First-principles data

formula; symmetry; system; theory; remark; result
4H-SiC; -; Nᵢ-Oᵢ, 4H polytype, charge -1, Cs symmetry, local vibrational mode: the highest of 5, mainly a stretch of C-N; HSE06 at r²SCAN's lattice; -; harmonic vibrational wavenumber 1300 1/cm
beta-Ga₂O₃; C2/m, No. 12; C(O)-Hᵢ, charge +1, at a 3-fold site of O, C1 symmetry, local vibrational mode: the 3rd highest of 4, a bend or wag of H across its bond to O; HSE06 at r²SCAN's lattice; -; vibrational wavenumber in the harmonic approximation using a cell with 80 sites and a single k point 1336 1/cm
gaseous ScH2⁻; -; singlet, anion of: scandium dihydride; ωB97X-D3(BJ); -; "vibrational wavenumber in the harmonic approximation (mode 1 out of 3, lowest first) 428 1/cm; vibrational wavenumber in the harmonic approximation (mode 2 out of 3, lowest first) 1262 1/cm; vibrational wavenumber in the harmonic approximation (mode 3 out of 3, lowest first) 1286 1/cm"
β-Si₃N₄(0001) with 6.0 NH₂/nm² and 6.0 NH/nm²; -; band of the N-H stretch of weakly hydrogen-bonded NH bonded to Hf and Si (one mode per cell) at the reacting site after the step N-H* + Hf(NEtMe)4 → N-Hf(NEtMe)3* + HNEtMe, cell area 1.5 nm²; r²SCAN+rVV10; "such values missed their lab check in r2SCAN+rVV10; the product may have lower forms"; "ω_harm 3514 1/cm; harmonic frequency with H replaced by D 2567 1/cm"
α-cristobalite SiO2(101) with 4.9 single silanols per nm²; -; "band of the bend of OH bonded to two Hf (the higher in wavenumber of 2 such; one mode per cell) at the reacting site after the step Hf-O-H* + HfCl4 → Hf-O-HfCl3* + HCl (earlier: HfCl4 binds at O-H and loses Cl as HCl, then H2O replaces the grafted group's Cl with OH, releasing HCl (three times)), 1.6 nm² cell"; rev-vdW-DF2; "such values missed their lab check in r2SCAN+rVV10; the product may have lower forms"; ω_harm 776 1/cm
monoclinic HfO₂; P2₁/c, No. 14; Si(Hf)-Zr(Hf), charge 0, C1 symmetry, local vibrational mode: the highest of 2, mainly a stretch of O-Si; RPBE at r²SCAN's lattice; "its lab check passed, but had no case like this; the structure may be metastable in r2SCAN"; harmonic vibrational wavenumber 915 1/cm
Si(001)-(2×1) surface covered with adsorbed hydrogen; -; band of the Ge-H stretch of GeH bonded to three Si (one mode per cell) at the reacting site before the step BH3(g) + H* → BH2* + H2(g) (at a surface Ge atom next to Si), cell area 2.4 nm²; r²SCAN+rVV10; -; "ω_harm 2071 1/cm; Morse-estimated fundamental ν_01 1991 1/cm; harmonic frequency with H replaced by D 1474 1/cm"
wurtzite ZnO; P63mc; Mg on Zn's site next to interstitial H, charge +1, Cs symmetry, local vibrational mode: the highest of 7 found about its light atoms, mainly a stretch of O-H; HSE06 at r²SCAN's lattice; -; harmonic vibrational wavenumber 3825 1/cm
Si0.5Ge0.5(100)-(2×1), with one H on each dimer atom; -; band of the Ge-H stretch of GeH bonded to two Ge and Si (one mode per cell) at the reacting site after the step Si-H* + Hf(NMe2)4 → Si-Hf(NMe2)3* + HNMe2, 1.2 nm² cell; rev-vdW-DF2; "one random arrangement of the alloy; the product may have lower forms"; ω_harm 1929 1/cm
monoclinic ZrO₂; -; Cl(O)-N(O), charge +3, at a 3-fold site of O, C1 symmetry, local vibrational mode: the only one, mainly a stretch of O-N; RPBE at r²SCAN's lattice; its lab check passed, but had no case like this; harmonic vibrational wavenumber 992 1/cm
GaN; -; Li(Ga)-Hᵢ, charge -1, C3v symmetry, local vibrational mode: the 3rd highest of 6, mostly of atoms other than the defect's H and Li, in a phonon gap; RPBE at r²SCAN's lattice; its lab check passed, but had no case like this; harmonic vibrational wavenumber 507 1/cm
hydroxylated bixbyite In2O3(111), with 3.4 bridging OH per nm²; -; band of the symmetric Si-C stretch of CH3 bonded to Si (one mode per cell) at the reacting site after the step O-H* + SiMe3(NMe2) → O-SiMe3* + HNMe2, 1.8 nm² cell; DFT-PBEsol; "such values missed their lab check in r2SCAN+rVV10; the product may have lower forms"; ω_harm 601 1/cm
AlN(101̄0) surface with each top-layer Al capped by one NH₂ and each top-layer N by one H; -; band of the Al-N stretch of NH2 bonded to Al and Hf (one mode per cell) at the reacting site after the step N-H* + Hf(NEtMe)4 → N-Hf(NEtMe)3* + HNEtMe, cell area 0.9 nm²; DFT-PBEsol; the product may have lower forms; ω_harm 654 1/cm